Within MACE-MPA-0 (machine-learned potential), monoclinic Co4Ag4Cu3Ru in No. 8 (remark: doubtful: the cell and its end members may not have kept one structure) is found to have an energy of mixing from CoAgCu and CoAgRu in the P2/m structure of 12.74 meV/atom.